First-principles data

Calculations on Cu₂PtFe [I4/mmm] with DFT-r2SCAN yield a size of the spin moment per iron atom with spin-orbit interaction included of 3.26 μB, a size of the spin moment per platinum atom with spin-orbit interaction included of 0.27 μB and a total spin magnetic moment with spin-orbit coupling of 3.54 μB per formula unit.

Calculations on PuCe₃K₃Se₈ [R3̄m] with r²SCAN+rVV10 yield a size of the spin moment per cerium atom with spin-orbit interaction included of 0.84 μB, a size of the spin moment per plutonium atom with spin-orbit interaction included of 4.35 μB and a total spin magnetic moment with spin-orbit coupling of 6.83 μB per formula unit.

With r²SCAN+rVV10, we obtain for Pu₂BrCl₃ [C2/m] a size of the spin moment per plutonium atom with spin-orbit interaction included of 5.10 μB and a total spin magnetic moment with spin-orbit coupling of 11.73 μB per formula unit.

Calculations on Rb2LiTlBr5 [Cmc21] with r²SCAN+rVV10 yield a size of the spin moment per thallium atom with spin-orbit interaction included of 0.20 μB.

Calculations on Pt₇Fe₃ [C2/m] with DFT-r2SCAN yield a size of the spin moment per iron atom with spin-orbit interaction included of 3.40 μB and a total spin magnetic moment with spin-orbit coupling of 11.99 μB per formula unit.

Calculations on Hg3MoTe2F6 [C2/m] with r²SCAN+U+rVV10 yield a size of the spin moment per molybdenum atom with spin-orbit interaction included of 1.09 μB and a total spin magnetic moment with spin-orbit coupling of 2.00 μB per formula unit.

Calculations on Np₂MgCaO₈ [Cmmm] with DFT-r2SCAN yield a size of the spin moment per neptunium atom with spin-orbit interaction included of 0.86 μB.

With DFT-r2SCAN, we obtain for Pd₁₄MnSb [P4/mmm] a size of the spin moment per manganese atom with spin-orbit interaction included of 4.23 μB.

Calculations on InMnIBr₂ [P2₁/m] with r²SCAN+U+rVV10 yield a size of the spin moment per manganese atom with spin-orbit interaction included of 4.42 μB.

With DFT-r2SCAN, we obtain for MgMnRhPt [F-43m] a size of the spin moment per manganese atom with spin-orbit interaction included of 3.96 μB, a size of the spin moment per rhodium atom with spin-orbit interaction included of 0.44 μB, a size of the spin moment per platinum atom with spin-orbit interaction included of 0.26 μB and a total spin magnetic moment with spin-orbit coupling of 4.58 μB per formula unit.

With r²SCAN+U, we obtain for V₂TlRb₂F₇ [I4/mmm] a size of the spin moment per vanadium atom with spin-orbit interaction included of 2.26 μB.

With r²SCAN+rVV10, we obtain for Ti₂UNa₂Te₆ [C2/m] a size of the spin moment per uranium atom with spin-orbit interaction included of 2.11 μB, a size of the spin moment per titanium atom with spin-orbit interaction included of 0.94 μB and a total spin magnetic moment with spin-orbit coupling of 3.93 μB per formula unit.

Calculations on OsK₂Cs₂O₄ [C2/m] with DFT-r2SCAN yield a size of the spin moment per osmium atom with spin-orbit interaction included of 0.78 μB.

Calculations on K3YNp2Te6 [C2/m] with r²SCAN+rVV10 yield a size of the spin moment per neptunium atom with spin-orbit interaction included of 3.71 μB.

Calculations on Ru₃PuBa₄O₁₂ [R3̄m] with DFT-r2SCAN yield a size of the spin moment per plutonium atom with spin-orbit interaction included of 3.11 μB and a total spin magnetic moment with spin-orbit coupling of 0.16 μB per formula unit.

With r²SCAN+U, we obtain for KTl2CeBr6 [P21/c] a size of the spin moment per cerium atom with spin-orbit interaction included of 1.00 μB and a total spin magnetic moment with spin-orbit coupling of 0.99 μB per formula unit.

Calculations on LiCm₂RuO₆ [P2₁/c] with DFT-r2SCAN yield a magnitude of the Cm spin magnetic moment with spin-orbit coupling of 6.12 μB, a size of the spin moment per ruthenium atom with spin-orbit interaction included of 1.47 μB and a total spin magnetic moment with spin-orbit coupling of 10.68 μB per formula unit.

With DFT-r2SCAN, we obtain for BiIn₃Ti₁₂ [Pmmm] a size of the spin moment per titanium atom with spin-orbit interaction included of 0.81 μB and a total spin magnetic moment with spin-orbit coupling of 13.74 μB per formula unit.

With DFT-r2SCAN, we obtain for Ba3HfRu2O9 [P63/mmc] a size of the spin moment per ruthenium atom with spin-orbit interaction included of 0.49 μB.

Calculations on MnCoTlCl₆ [P1] with r²SCAN+U+rVV10 yield a size of the spin moment per cobalt atom with spin-orbit interaction included of 2.65 μB, a size of the spin moment per manganese atom with spin-orbit interaction included of 3.86 μB and a total spin magnetic moment with spin-orbit coupling of 1.00 μB per formula unit.

Calculations on NpNaP₂O₇ [C2] with r²SCAN+U yield a size of the spin moment per neptunium atom with spin-orbit interaction included of 3.33 μB and a total spin magnetic moment with spin-orbit coupling of 3.89 μB per formula unit.

With DFT-r2SCAN, we obtain for IrEuP [P2₁3] a size of the spin moment per europium atom with spin-orbit interaction included of 6.68 μB and a total spin magnetic moment with spin-orbit coupling of 6.83 μB per formula unit.

Calculations on PuAg₂Rb₃Cl₉ [C2/m] with r²SCAN+U yield a size of the spin moment per plutonium atom with spin-orbit interaction included of 4.01 μB and a total spin magnetic moment with spin-orbit coupling of 3.87 μB per formula unit.

Calculations on Li4Np3S8 [R-3m] with DFT-r2SCAN yield a size of the spin moment per neptunium atom with spin-orbit interaction included of 2.75 μB.